Computed values

crystal  space group  case  method  remark  result
Y6C2PS3  C2/m  (010) surface, 11.3 Å film  r2SCAN+SOC  -  work function 2.21 eV
MgHfZrAg  P4mm  (110) surface, 4.5 Å film  MACE-MPA-0 (machine-learned potential)  -  surface energy 1.27 J/m²
InAlBi2  I-42d  Zn substituting for In, 1 in 8  PBEsol+D3(BJ)  doubtful: it includes the strain energy of another functional's geometry  substitution energy 0.69 eV
In3NiRh2Y3  P31m, #157  substitutional scandium impurity at the yttrium site (Sc_Y), substituted fraction x = 1/9  r2SCAN+rVV10  -  substitution energy 0.26 eV
tetragonal Mo5Si3  I4/mcm  V substituting for Mo (6-fold site), 5% V  LDA  -  density of states within about 0.4 eV of the Fermi level 0.662 states/eV per atom
BiPt2Sb  P-6m2, #187  neutral interstitial platinum (Pt_i), vs. pure elements, 32 atoms/cell  PBEsol  -  formation energy 1.02 eV
ZrMo2Se6  P-31c  -  HSE06  -  calculated band gap 0.00 eV
Sr2AsI  -  (11-20) film, about 9 Å thick (on the ordered crystal's own axes)  PBEsol  -  lattice constant a 7.885 Å; lattice constant b 8.155 Å; mean distance to the nearest neighbour 3.058 Å; height between the outermost atoms 6.797 Å
CaRu4Sn6  I-42m  -  rVV10  -  density of states within about 0.4 eV of the Fermi level 0.706 states/eV per atom
AsHf4P2Sb(11-20) surface  P-6m2, #187  5.6 Å thick layer  rev-vdW-DF2  doubtful: it includes the strain energy of another functional's geometry  surface energy 1.83 J/m²
Ta3HfO8  Pmmm  -  r2SCAN  -  formation energy -3.05 eV per atom
As2La6S3Se  C2/m, #12  neutral sulfur vacancy (V_S) (site 1 of 2), vs. pure elements, 36 atoms/cell  r2SCAN+SOC  doubtful: it includes the strain energy of another functional's geometry  formation energy 5.40 eV
Hf2N  P-3m1  (10-10) surface, 16.7 Å film  PBEsol  -  density of states within about 0.2 eV of the Fermi level 0.912 states/eV per atom
BaBi2CaHg(110) surface  Cmc2_1, #36  9.4 Å thick layer  HSE06  -  electron affinity 3.27 eV
aluminum chloride oxide  -  2D slab  r2SCAN  -  ionization potential 8.49 eV
Co2Ni4Pt(010) surface  Imm2, #44  5.2 Å thick layer  r2SCAN  -  net magnetic moment 1.06 μB per atom